Relaxed structures from a DFT study of interstitial H near the interface of HfO2/SiO2 on Si(001)

They can include metastable forms and reference structures, such as a clean host or a free molecule. Learned potentials proposed many of the starting structures, and made any amorphous part.

A periodic cell (H5Hf33O130Si122, charge +1), relaxed in r2SCAN:
290
Lattice="10.8885 0 0 0 10.8885 0 1.0762 -0.3654 37.9438" pbc="T T T"
O 2.872 2.721 0.093
O 8.33 8.1 0.16
Si 4.043 3.853 0.291
Si 9.465 9.262 0.255
Si 1.616 1.727 0.426
Si 2.009 7.057 0.412
Si 4.111 9.385 0.412
Si 7.205 6.97 0.489
Si 7.51 1.796 0.558
Si 9.185 3.575 0.594
Si 2.841 0.047 1.615
Si 0.241 8.154 1.553
Si 8.487 0.017 1.7
Si 5.683 2.781 1.652
Si 3.036 5.455 1.726
Si 5.642 8.196 1.736
Si 0.112 2.767 1.84
Si 8.314 5.384 1.787
Si 4.279 1.38 2.977
Si 9.785 6.792 2.997
Si 1.538 9.536 3.002
Si 7.04 9.574 3.042
Si 1.562 4.155 3.073
Si 4.353 6.806 3.126
Si 9.791 1.294 3.18
Si 6.935 4.107 3.155
Si 5.638 0.029 4.382
Si 2.934 2.739 4.377
Si 8.357 2.706 4.432
Si 0.218 5.492 4.44
Si 2.92 8.189 4.385
Si 8.408 8.168 4.367
Si 5.653 5.468 4.532
Si 0.26 10.842 4.49
Si 1.611 1.374 5.788
Si 6.99 1.365 5.779
Si 4.257 4.083 5.8
Si 9.738 4.091 5.773
Si 1.575 6.847 5.781
Si 7.063 6.839 5.804
Si 4.292 9.544 5.761
Si 9.74 9.5 5.792
Si 8.368 -0.001 7.112
Si 0.22 2.73 7.132
Si 5.644 2.732 7.135
Si 2.916 5.473 7.134
Si 5.668 8.193 7.138
Si 2.957 0.019 7.158
Si 8.399 5.451 7.161
Si 0.211 8.162 7.161
Si 4.321 1.382 8.522
Si 9.723 1.363 8.476
Si 1.568 4.117 8.492
Si 7.004 4.085 8.497
Si 4.3 6.811 8.493
Si 9.75 6.81 8.536
Si 1.576 9.53 8.499
Si 7.034 9.549 8.504
Si 11.063 -0.019 9.831
Si 2.962 2.786 9.836
Si 5.7 0.028 9.869
Si 8.353 2.709 9.852
Si 5.655 5.448 9.863
Si 11.104 5.446 9.885
Si 2.956 8.182 9.858
Si 8.374 8.18 9.878
Si 1.569 1.382 11.075
Si 9.689 4.087 11.196
Si 1.59 6.824 11.22
Si 6.995 6.819 11.225
Si 4.359 9.539 11.199
Si 7.033 1.361 11.289
Si 4.323 4.107 11.275
Si 9.712 9.539 11.27
Si 2.973 0.088 12.406
Si 11.067 2.658 12.433
Si 2.97 5.517 12.607
Si 8.346 5.465 12.578
Si 5.686 8.186 12.633
Si 11.116 8.177 12.584
Si 8.335 -0.036 12.7
Si 5.684 2.731 12.661
Si 1.533 4.043 13.712
Si 1.675 9.611 13.753
Si 4.286 1.313 13.937
Si 9.793 1.328 13.93
Si 9.739 6.818 13.939
Si 7.02 4.124 14.032
Si 4.258 6.922 14.049
Si 7.005 9.487 14.16
Si 2.629 2.52 15.067
Si 10.945 5.185 15.078
Si 0.565 0.189 15.171
Si 8.737 2.973 15.189
Si 3.284 8.774 15.228
Si 5.098 10.403 15.25
Si 5.855 5.77 15.311
Si 8.243 7.851 15.463
O 1.574 1.395 15.623
O 9.853 4.086 15.691
O 7.064 6.768 15.775
H 0.851 5.812 16.159
O 3.062 3.345 16.402
O 8.181 2.194 16.517
O 11.201 10.25 16.572
H 5.373 -0.052 16.651
O 5.11 5.414 16.719
O 2.492 8.648 16.695
O 8.911 8.11 16.954
Si 1.286 9.361 17.538
Si 2.593 3.393 17.947
O 6.473 3.557 17.898
Si 7.859 2.727 18.007
O 10.028 5.921 17.984
O 1.067 3.981 18.076
Si 5.309 4.656 18.119
Si 9.787 7.512 18.189
O 11.225 8.251 18.237
O 9.22 3.481 18.513
O 2.686 1.906 18.556
O 3.823 4.221 18.64
Si 10.5 4.503 18.633
O 1.967 10.262 18.701
O 7.451 1.513 18.971
O 5.942 5.584 19.292
Si 2.071 0.773 19.508
O 9.005 7.743 19.629
O 0.571 1.3 19.878
O 6.674 10.082 19.981
O 10.727 4.76 20.209
Si 7.538 0.557 20.25
O 9.133 0.267 20.443
Si 6.379 5.194 20.801
O 2.933 0.602 20.864
Si 10.399 1.048 21.041
O 7.827 4.55 21.093
Si 9.197 7.999 21.218
Hf 6 8.805 21.294
O 5.281 4.159 21.436
O 6.368 6.665 21.512
O 7.08 1.221 21.645
O 10.355 8.973 21.593
O 3.251 5.77 21.66
Hf 9.721 4.479 21.808
O 10.033 2.428 21.895
O 4.149 8.246 21.902
O 7.85 8.569 22.048
O 9.331 6.593 22.084
O 1.547 7.712 22.145
O 2.837 3.159 22.165
Si 3.884 4.375 22.183
O 11.066 0.3 22.323
Si 3.009 7.196 22.366
O 5.403 10.279 22.569
Hf 3.136 1.049 22.769
O 11.288 4.827 23.143
Hf 0.692 9.25 23.113
Hf 7.58 6.637 23.316
O 2.587 9.972 23.288
Hf 6.574 0.858 23.522
O 4.894 1.961 23.576
O 1.591 1.83 23.744
O 3.839 4.606 23.846
O 6.466 5.01 23.821
Hf 10.433 1.557 23.934
O 8.405 1.991 24.007
O 8.855 4.872 23.952
O 3.336 7.212 24.045
O 5.878 7.615 24.043
Hf 4.44 9.197 24.109
Hf 1.843 3.844 24.164
Hf 10.422 6.042 24.722
O 11.453 7.843 24.653
O 10.629 10.622 24.725
O 8.719 7.456 24.783
O 6.215 10.153 24.888
Hf 7.505 3.613 25.006
Hf 5.04 5.931 24.971
O 3.711 0.349 25.067
O 10.989 3.087 25.253
O 6.573 1.678 25.544
O 1.37 5.493 25.465
Hf 4.534 2.21 25.707
O 2.71 3.032 25.907
O 5.586 4.021 25.939
Hf 2.142 7.337 25.987
O 3.707 8.781 26.021
O 6.69 6.284 26.33
O 3.748 6.029 26.493
O 8.606 9.773 26.52
O 9.781 6.004 26.605
Hf 6.825 -0.234 26.74
Hf 8.294 7.588 26.772
Hf 10.522 10.438 26.773
O 1.452 0.79 26.854
O 7.99 3.762 26.907
O 1.27 9.132 26.863
Hf 3.021 10.487 26.889
O 9.922 1.467 27.035
Hf 0.926 2.729 27.132
O 4.678 0.914 27.36
O 6.488 8.832 27.553
Hf 6.504 4.92 27.883
O 9.967 7.94 28.031
O 1.932 6.908 28.057
O 7.256 1.136 28.194
O 10.382 3.919 28.21
O 2.219 3.803 28.334
Hf 8.866 2.503 28.369
Hf 3.374 5.48 28.433
O 4.886 3.682 28.464
O 8.016 6.169 28.551
Hf 9.949 5.864 28.745
O 5.201 6.399 28.835
O 2.763 9.714 28.859
O 10.609 10.337 28.871
Hf 0.826 8.518 28.966
Hf 5.587 1.887 29.192
O 0.92 1.86 29.359
O 7.285 3.471 29.403
Hf 5.747 8.337 29.367
O 5.387 10.48 29.663
O 3.721 1.504 29.909
O 11.073 6.943 30.124
Hf 2.344 2.951 30.181
O 9.273 1.895 30.272
O 2.904 5.167 30.367
O 7.352 8.201 30.364
Hf 3.582 10.363 30.508
Hf 10.876 0.49 30.58
O 9.526 4.688 30.762
O 4.385 8.464 30.891
O 0.92 9.371 30.886
O 5.833 2.519 31.24
Hf 7.919 3.254 31.382
O 1.931 0.872 31.618
O 1.061 3.729 31.623
Si 7.683 8.408 31.929
Si 10.576 4.521 31.968
O 3.491 3.418 32.078
O 7.046 4.933 32.072
Hf 11.132 7.892 32.129
O 9.142 7.838 32.196
O 9.85 0.082 32.267
Hf 2.523 5.248 32.308
O 2.387 7.254 32.301
O 7.43 9.953 32.308
Si 4.822 2.629 32.515
O 7.794 1.717 32.616
O 11.27 5.823 32.637
O 3.231 9.863 32.702
O 6.464 7.595 32.752
Si 8.378 0.251 32.914
O 4.245 1.162 32.925
O 4.689 5.952 32.937
Hf 4.088 7.993 32.934
Si 2.746 0.496 32.996
O 9.774 3.595 33.068
Si 6.35 5.937 33.09
O 5.413 3.352 33.859
O 11.151 8.758 33.913
O 1.938 0.779 34.331
O 8.22 0.073 34.537
O 2.5 5.184 34.497
O 7.155 5.844 34.504
Si 9.953 3.443 34.732
O 3.427 7.648 34.813
H 2.873 4.392 34.937
O 11.492 2.892 35.073
O 8.753 2.515 35.242
O 9.231 7.471 35.224
O 3.405 2.696 35.312
O 9.612 4.922 35.273
Si 10.715 8.163 35.339
Si 5.098 2.821 35.385
O 6.153 1.575 35.516
Si 1.919 1.945 35.459
Si 8.456 6.067 35.473
Si 2.449 6.563 35.495
Si 7.776 1.245 35.557
O 11.801 6.984 35.639
O 5.42 3.832 36.616
O 10.811 9.214 36.594
O 1.884 1.246 36.906
O 2.838 5.921 36.919
O 7.841 5.999 36.97
O 8.126 0.791 37.052
H 5.824 9.585 37.134
H 10.732 3.635 37.203
O 4.1 7.882 37.877

A periodic cell (H5Hf33O130Si122, charge +1), relaxed in r2SCAN:
290
Lattice="10.8885 0 0 0 10.8885 0 1.0762 -0.3654 37.9438" pbc="T T T"
O 2.825 2.737 0.082
O 8.393 8.232 0.059
Si 3.993 3.873 0.215
Si 9.543 9.371 0.197
Si 1.577 1.745 0.432
Si 1.962 7.113 0.394
Si 7.286 7.08 0.381
Si 4.091 9.418 0.359
Si 7.532 1.857 0.565
Si 9.209 3.631 0.569
Si 2.842 0.082 1.594
Si 5.668 2.841 1.595
Si 0.251 8.237 1.557
Si 5.671 8.245 1.648
Si 8.525 0.083 1.683
Si 3.029 5.5 1.667
Si 8.331 5.465 1.716
Si 0.112 2.822 1.846
Si 4.287 1.428 2.938
Si 1.579 4.209 3.048
Si 9.785 6.854 2.97
Si 1.552 9.595 3.004
Si 7.057 9.617 2.988
Si 6.937 4.178 3.087
Si 4.374 6.851 3.052
Si 9.802 1.35 3.183
Si 5.652 0.074 4.336
Si 2.943 2.783 4.348
Si 2.944 8.226 4.345
Si 8.407 8.218 4.341
Si 8.349 2.77 4.394
Si 0.227 5.546 4.408
Si 0.271 0.007 4.488
Si 5.658 5.521 4.485
Si 6.992 1.417 5.743
Si 9.74 4.143 5.74
Si 1.588 6.894 5.75
Si 4.306 9.589 5.725
Si 1.623 1.426 5.775
Si 4.268 4.131 5.765
Si 7.063 6.884 5.775
Si 9.743 9.546 5.771
Si 8.368 0.048 7.085
Si 2.967 0.058 7.132
Si 0.219 2.779 7.107
Si 5.645 2.775 7.108
Si 2.922 5.514 7.105
Si 8.399 5.496 7.135
Si 0.219 8.204 7.134
Si 5.67 8.236 7.112
Si 4.325 1.421 8.5
Si 9.724 1.407 8.454
Si 7.006 4.125 8.473
Si 1.57 4.161 8.467
Si 4.301 6.853 8.47
Si 9.754 6.851 8.511
Si 1.58 9.571 8.477
Si 7.036 9.593 8.478
Si 11.062 0.019 9.809
Si 5.699 0.063 9.85
Si 8.35 2.748 9.834
Si 2.958 2.822 9.813
Si 5.653 5.485 9.842
Si 2.954 8.218 9.84
Si 11.104 5.484 9.864
Si 8.374 8.219 9.854
Si 1.566 1.42 11.057
Si 9.688 4.125 11.178
Si 1.587 6.857 11.205
Si 6.995 6.856 11.205
Si 4.359 9.572 11.184
Si 7.03 1.395 11.271
Si 4.319 4.141 11.254
Si 9.709 9.574 11.251
Si 2.97 0.123 12.387
Si 11.059 2.691 12.418
Si 5.676 2.761 12.643
Si 2.963 5.544 12.594
Si 8.345 5.501 12.563
Si 5.682 8.212 12.623
Si 11.107 8.207 12.569
Si 8.328 -0.006 12.686
Si 1.523 4.072 13.704
Si 1.671 9.639 13.729
Si 4.278 1.345 13.925
Si 9.784 1.358 13.917
Si 9.732 6.851 13.936
Si 7.017 4.153 14.009
Si 4.255 6.94 14.042
Si 6.999 9.514 14.153
Si 0.554 0.209 15.149
Si 2.613 2.543 15.059
Si 10.932 5.21 15.075
Si 8.722 2.999 15.181
Si 3.273 8.794 15.207
Si 5.086 10.429 15.236
Si 5.852 5.781 15.308
Si 8.231 7.875 15.469
O 1.564 1.411 15.612
O 9.838 4.111 15.686
O 7.05 6.792 15.768
H 0.83 5.832 16.163
O 3.033 3.367 16.399
O 8.149 2.222 16.504
O 11.18 10.256 16.542
H 5.357 -0.027 16.638
O 5.135 5.389 16.721
O 2.467 8.652 16.666
O 8.883 8.12 16.972
Si 1.262 9.365 17.508
Si 2.562 3.411 17.944
Si 7.84 2.708 18.013
O 6.43 3.505 17.959
O 10.001 5.931 18.006
O 1.037 3.998 18.079
Si 5.294 4.641 18.131
Si 9.766 7.523 18.205
O 11.205 8.263 18.226
O 9.192 3.484 18.511
O 2.647 1.923 18.55
O 3.795 4.235 18.638
Si 10.47 4.507 18.644
O 1.949 10.271 18.664
O 7.49 1.458 18.958
O 5.926 5.569 19.308
Si 2.037 0.773 19.482
O 9.005 7.754 19.658
O 11.419 1.274 19.867
O 6.648 10.055 20.009
O 10.694 4.741 20.224
Si 7.521 0.528 20.262
O 9.109 0.222 20.501
O 2.907 0.589 20.834
Si 6.357 5.17 20.816
Si 10.388 1.014 21.056
O 7.801 4.517 21.106
Si 9.171 7.979 21.256
Hf 5.968 8.779 21.327
O 5.257 4.134 21.451
O 6.345 6.634 21.54
O 7.037 1.215 21.639
O 3.229 5.748 21.702
O 10.324 8.943 21.671
Hf 9.693 4.45 21.825
O 10.021 2.395 21.913
O 4.126 8.214 21.936
O 9.299 6.561 22.105
O 7.818 8.541 22.081
O 2.814 3.137 22.173
Si 3.865 4.349 22.207
O 1.529 7.679 22.206
O 11.095 0.279 22.324
Si 2.996 7.169 22.418
O 5.357 10.257 22.593
Hf 3.11 1.013 22.734
O 11.268 4.791 23.16
Hf 0.687 9.227 23.161
Hf 7.547 6.604 23.349
O 2.587 9.961 23.327
Hf 6.542 0.827 23.517
O 4.837 1.901 23.591
O 1.594 1.79 23.765
Hf 10.425 1.527 23.939
O 3.823 4.569 23.871
O 6.44 4.974 23.86
O 8.389 1.939 24.022
O 8.835 4.83 23.967
O 3.323 7.188 24.1
O 5.855 7.575 24.091
Hf 1.832 3.806 24.177
Hf 4.424 9.187 24.189
Hf 10.416 6.011 24.726
O 11.443 7.824 24.717
O 10.626 10.586 24.726
O 8.704 7.399 24.818
O 6.273 10.096 24.866
Hf 7.476 3.567 25.017
Hf 5.016 5.888 25.026
O 3.766 0.243 25.182
O 10.979 3.037 25.266
O 6.537 1.63 25.546
O 1.356 5.455 25.478
Hf 4.496 2.148 25.73
O 2.683 2.991 25.919
O 5.564 3.967 25.981
Hf 2.151 7.275 26.044
O 3.712 8.724 26.11
O 6.666 6.256 26.384
O 9.767 5.931 26.614
O 3.737 5.959 26.557
O 8.652 9.659 26.552
Hf 6.907 10.589 26.703
Hf 8.304 7.495 26.814
Hf 10.562 10.383 26.77
O 1.471 0.729 26.895
O 7.969 3.726 26.907
O 1.295 9.075 26.94
O 9.909 1.388 27.021
Hf 3.039 10.418 27.045
Hf 0.928 2.674 27.136
O 4.591 0.96 27.447
O 6.437 8.865 27.593
Hf 6.468 4.874 27.929
O 1.949 6.868 28.118
O 9.978 7.812 28.105
O 7.212 1.071 28.181
O 10.362 3.815 28.192
Hf 8.818 2.433 28.332
O 2.17 3.8 28.337
O 4.839 3.689 28.546
Hf 3.392 5.449 28.553
O 8.02 6.083 28.585
Hf 9.942 5.743 28.747
O 5.199 6.434 28.902
O 10.595 10.245 28.854
Hf 0.833 8.445 28.993
O 2.741 9.738 29.05
Hf 5.529 1.791 29.198
O 0.925 1.784 29.442
O 7.282 3.424 29.37
Hf 5.711 8.408 29.427
O 5.351 10.527 29.766
O 3.647 1.463 30.029
O 9.212 1.797 30.236
Hf 2.343 2.962 30.184
O 11.104 6.763 30.154
O 7.377 8.253 30.346
Hf 10.786 0.424 30.549
O 2.914 5.046 30.461
O 9.567 4.546 30.739
Hf 3.56 10.412 30.797
O 11.65 9.157 30.917
O 4.412 8.529 31.018
O 5.834 2.525 31.168
Hf 7.9 3.169 31.355
O 1.065 3.52 31.692
O 1.602 0.402 31.842
Si 7.703 8.367 31.923
Si 10.581 4.323 31.965
O 7.111 4.868 32.034
Hf 11.13 7.574 32.012
O 3.458 3.164 32.132
O 9.169 7.779 32.199
O 9.827 0.079 32.309
O 2.388 7.061 32.35
O 7.445 9.877 32.402
Si 4.856 2.446 32.458
Hf 2.542 5.008 32.539
O 4.595 0.801 32.578
O 7.711 1.648 32.607
O 11.251 5.612 32.671
O 6.486 7.517 32.686
Si 8.358 0.224 32.95
O 3.051 9.649 32.934
O 4.777 5.81 32.952
Hf 4.099 7.812 32.965
O 9.726 3.456 33.06
Si 6.43 5.874 33.055
Si 1.606 10.376 33.236
H 4.255 0.455 33.412
O 11.409 9.13 33.748
O 5.411 3.138 33.817
O 7.35 5.866 34.401
O 1.664 0.476 34.482
O 2.55 5.112 34.498
O 8.284 0.093 34.578
Si 9.981 3.404 34.724
O 3.642 7.517 34.877
O 11.492 2.784 35.021
O 9.463 7.563 35.001
O 3.452 2.234 35.195
O 9.765 4.945 35.185
Si 10.902 8.33 35.214
O 8.725 2.575 35.291
Si 8.658 6.145 35.336
O 1.078 7.149 35.276
Si 1.877 1.773 35.426
Si 5.045 2.674 35.35
Si 2.541 6.445 35.411
Si 7.805 1.256 35.594
O 6.176 1.499 35.567
O 5.309 3.779 36.517
O 10.957 9.3 36.511
O 8.022 6.148 36.822
O 1.806 1.242 36.951
O 2.64 5.982 36.952
O 8.197 0.79 37.073
H 5.772 9.631 37.072
H 10.774 3.644 37.168
O 4.088 7.901 37.843

A periodic cell (H5Hf33O130Si122, charge +1), relaxed in r2SCAN:
290
Lattice="10.8885 0 0 0 10.8885 0 1.0762 -0.3654 37.9438" pbc="T T T"
O 2.884 2.709 0.108
O 8.379 8.119 0.173
Si 4.061 3.838 0.281
Si 9.536 9.262 0.272
Si 1.623 1.719 0.426
Si 2.052 7.039 0.36
Si 4.145 9.382 0.406
Si 7.267 6.983 0.524
Si 7.547 1.791 0.566
Si 9.221 3.571 0.603
Si 0.297 8.131 1.548
Si 2.866 0.039 1.609
Si 5.711 2.774 1.646
Si 8.532 0.015 1.705
Si 3.066 5.452 1.708
Si 5.676 8.199 1.739
Si 8.36 5.38 1.806
Si 0.14 2.763 1.856
Si 4.309 1.371 2.972
Si 9.833 6.787 3.006
Si 1.576 9.522 3.001
Si 7.079 9.573 3.043
Si 1.599 4.155 3.07
Si 4.383 6.798 3.117
Si 9.822 1.291 3.193
Si 6.963 4.099 3.154
Si 5.67 0.024 4.38
Si 2.966 2.733 4.372
Si 8.384 2.701 4.438
Si 0.258 5.484 4.447
Si 2.956 8.181 4.385
Si 8.444 8.163 4.367
Si 5.681 5.463 4.528
Si 0.294 10.83 4.49
Si 1.642 1.368 5.785
Si 7.016 1.361 5.782
Si 4.286 4.078 5.798
Si 9.768 4.086 5.774
Si 1.609 6.843 5.785
Si 7.093 6.833 5.8
Si 4.325 9.538 5.76
Si 9.771 9.495 5.795
Si 8.396 -0.007 7.113
Si 0.247 2.722 7.131
Si 5.67 2.727 7.136
Si 2.946 5.467 7.136
Si 5.697 8.186 7.136
Si 2.986 0.013 7.156
Si 8.426 5.446 7.16
Si 0.24 8.156 7.163
Si 4.346 1.377 8.522
Si 9.748 1.358 8.477
Si 1.593 4.111 8.491
Si 7.03 4.081 8.497
Si 4.327 6.806 8.494
Si 9.775 6.805 8.536
Si 1.602 9.527 8.499
Si 7.06 9.544 8.504
Si 11.087 -0.025 9.832
Si 2.985 2.78 9.837
Si 5.723 0.022 9.868
Si 8.376 2.704 9.851
Si 5.679 5.443 9.864
Si 11.127 5.439 9.884
Si 2.98 8.177 9.857
Si 8.398 8.174 9.879
Si 1.59 1.378 11.076
Si 9.71 4.083 11.195
Si 1.611 6.818 11.219
Si 7.017 6.815 11.225
Si 4.38 9.535 11.198
Si 7.054 1.356 11.288
Si 4.344 4.101 11.274
Si 9.734 9.534 11.271
Si 2.994 0.084 12.407
Si 11.084 2.653 12.432
Si 2.989 5.51 12.606
Si 8.367 5.461 12.578
Si 5.704 8.181 12.632
Si 11.135 8.169 12.584
Si 8.354 -0.042 12.699
Si 5.703 2.724 12.661
Si 1.548 4.039 13.712
Si 1.692 9.605 13.751
Si 4.304 1.31 13.94
Si 9.808 1.325 13.929
Si 9.756 6.814 13.943
Si 7.037 4.121 14.029
Si 4.274 6.918 14.047
Si 7.02 9.482 14.159
Si 2.64 2.513 15.066
Si 10.961 5.179 15.082
Si 0.578 0.182 15.166
Si 8.752 2.97 15.187
Si 3.298 8.769 15.229
Si 5.869 5.765 15.309
Si 5.114 10.397 15.252
Si 8.253 7.846 15.462
O 1.589 1.385 15.623
O 9.869 4.079 15.696
O 7.077 6.761 15.778
H 0.866 5.804 16.165
O 3.061 3.342 16.404
O 8.186 2.192 16.514
O 11.209 10.241 16.565
H 5.39 -0.06 16.654
O 5.117 5.407 16.714
O 2.502 8.641 16.696
O 8.916 8.112 16.955
Si 1.291 9.352 17.533
Si 2.589 3.39 17.947
O 6.469 3.547 17.9
Si 7.857 2.721 18.002
O 10.025 5.918 17.983
O 1.063 3.979 18.082
Si 5.306 4.649 18.114
Si 9.79 7.51 18.189
O 11.23 8.244 18.237
O 9.215 3.478 18.516
O 2.679 1.904 18.557
O 3.82 4.218 18.639
Si 10.495 4.501 18.633
O 1.966 10.257 18.698
O 7.453 1.502 18.961
O 5.935 5.576 19.292
Si 2.061 0.768 19.502
O 9.006 7.74 19.629
O 11.446 1.291 19.871
O 6.661 10.076 19.977
Si 7.527 0.551 20.244
O 10.713 4.76 20.211
O 9.121 0.258 20.452
Si 6.358 5.187 20.803
O 2.919 0.599 20.863
Si 10.389 1.043 21.038
O 7.805 4.545 21.104
Si 9.18 7.995 21.22
Hf 5.978 8.8 21.286
O 5.257 4.153 21.439
O 6.34 6.658 21.514
O 7.061 1.222 21.634
O 10.329 8.973 21.61
O 3.231 5.766 21.669
Hf 9.703 4.477 21.805
O 10.021 2.424 21.892
O 4.129 8.242 21.915
O 7.826 8.56 22.041
O 9.311 6.588 22.086
O 2.809 3.157 22.165
Si 3.861 4.368 22.187
O 1.526 7.707 22.154
O 11.064 0.301 22.321
Si 2.988 7.19 22.374
O 5.387 10.273 22.561
Hf 3.108 1.047 22.765
O 11.265 4.827 23.146
Hf 0.674 9.249 23.119
Hf 7.553 6.631 23.313
O 2.569 9.97 23.29
Hf 6.551 0.86 23.508
O 4.867 1.958 23.563
O 1.57 1.83 23.752
O 6.439 5.008 23.829
Hf 10.412 1.557 23.929
O 3.817 4.593 23.853
O 8.383 1.992 24.001
O 8.832 4.872 23.954
O 5.855 7.61 24.048
O 3.315 7.202 24.054
Hf 4.423 9.193 24.105
Hf 1.817 3.843 24.168
Hf 10.4 6.047 24.719
O 11.434 7.844 24.662
O 10.602 10.621 24.721
O 8.694 7.457 24.779
O 6.197 10.156 24.876
Hf 7.483 3.614 25.003
Hf 5.008 5.929 24.98
O 3.692 0.351 25.067
O 10.961 3.084 25.254
O 6.546 1.681 25.533
O 1.345 5.493 25.47
Hf 4.506 2.217 25.692
O 2.682 3.032 25.913
O 5.564 4.022 25.946
Hf 2.127 7.331 26
O 3.683 8.784 26.018
O 6.658 6.295 26.332
O 3.731 6.027 26.518
O 8.584 9.77 26.518
O 9.751 6.007 26.602
Hf 6.81 -0.225 26.724
O 1.423 0.79 26.846
Hf 8.269 7.589 26.764
Hf 10.502 10.438 26.767
O 7.962 3.772 26.907
O 1.25 9.132 26.868
Hf 2.997 10.492 26.884
O 9.89 1.464 27.034
Hf 0.902 2.732 27.136
O 4.644 0.937 27.356
O 6.447 8.85 27.54
Hf 6.467 4.931 27.877
O 9.943 7.939 28.03
O 1.913 6.916 28.071
O 7.222 1.143 28.183
O 10.351 3.923 28.205
O 2.184 3.821 28.337
Hf 8.834 2.51 28.358
O 4.845 3.709 28.469
Hf 3.35 5.489 28.485
O 7.984 6.173 28.548
Hf 9.917 5.867 28.739
O 5.185 6.419 28.858
O 2.749 9.724 28.861
O 10.582 10.336 28.866
Hf 11.689 8.515 28.963
Hf 5.546 1.901 29.174
O 0.885 1.867 29.338
O 7.232 3.456 29.391
Hf 5.733 8.36 29.358
O 5.364 10.508 29.662
O 3.679 1.522 29.899
O 11.045 6.937 30.125
Hf 2.304 2.966 30.179
O 9.232 1.899 30.268
O 7.37 8.268 30.32
O 2.875 5.142 30.407
Hf 3.564 10.386 30.504
Hf 10.845 0.498 30.563
O 9.438 4.681 30.735
O 4.386 8.484 30.9
O 0.898 9.372 30.879
O 5.769 2.555 31.239
Hf 7.856 3.217 31.365
O 1.883 0.87 31.608
O 0.938 3.704 31.588
Si 7.689 8.45 31.887
Si 10.459 4.505 31.951
O 3.405 3.418 32.109
O 7.089 4.94 32.085
Hf 11.122 7.909 32.127
O 9.823 0.079 32.247
O 9.139 7.878 32.187
O 2.377 7.204 32.28
O 7.398 9.967 32.322
Hf 2.29 5.178 32.372
Si 4.749 2.628 32.516
O 7.749 1.703 32.614
O 11.147 5.814 32.626
O 6.5 7.582 32.693
O 3.16 9.848 32.699
Si 8.366 0.254 32.92
O 4.196 1.131 32.86
Hf 4.012 8.034 32.936
Si 2.686 0.492 32.991
O 9.714 3.592 33.087
Si 6.575 5.984 33.143
O 4.887 5.941 33.228
O 5.38 3.325 33.854
H 4.426 5.407 33.913
O 11.215 8.762 33.908
O 1.889 0.75 34.331
O 2.67 5.25 34.339
O 8.265 0.08 34.541
O 7.347 5.875 34.53
Si 9.99 3.429 34.746
O 3.47 7.675 34.806
O 11.523 2.878 35.048
O 3.473 2.506 35.326
O 8.776 2.527 35.267
O 9.735 4.914 35.314
O 9.342 7.487 35.266
Si 5.097 2.769 35.389
Si 2.521 6.479 35.413
Si 10.833 8.162 35.354
O 6.196 1.557 35.5
Si 1.945 1.926 35.464
Si 8.614 6.075 35.541
Si 7.812 1.244 35.57
O 11.882 6.951 35.603
O 5.437 3.799 36.603
O 10.93 9.202 36.614
O 1.858 1.247 36.924
O 2.911 5.9 36.87
O 7.939 5.988 37.002
O 8.165 0.779 37.06
H 5.866 9.589 37.136
H 10.784 3.622 37.215
O 4.148 7.873 37.858
